First-principles data

At the r²SCAN level, Zn4B6O12Te [No. 217] (600 K) shows a 50% thermal conductivity accumulation frequency of 58 1/cm and a 90% thermal conductivity accumulation frequency of 586 1/cm. According to r2SCAN with HSE06 band edges, a fluorine-on-oxygen substitution in corundum-type Mg4Nb2O9 (Wyckoff position 6f (0.29, 0, 0.25)) (remark: further charges may be stable) has a (+/0) defect level below the bottom of the conduction band of 0.84 eV. According to r2SCAN+SOC, ε-gallium selenide has a thermoelectric power of the undoped crystal at 600 K with density-of-states scattering of -233 uV/K. At the r2SCAN+SOC level, electron carriers in magnetoplumbite-type strontium hexagallate shows a Seebeck coefficient at 300 K and a carrier concentration of 1e+18 cm⁻³ of -330 uV/K, a Seebeck coefficient at 300 K and a carrier concentration of 1e+19 cm⁻³ of -150 uV/K and a Seebeck coefficient at 300 K and a carrier concentration of 1e+20 cm⁻³ of -41 uV/K.